Simulation summary

Within HSE, CdCuOS [No. 129] (remark: doubtful: it relaxed to a cell whose proportions differ from the given one's by over 8%) is found to have a compression modulus of 37 GPa.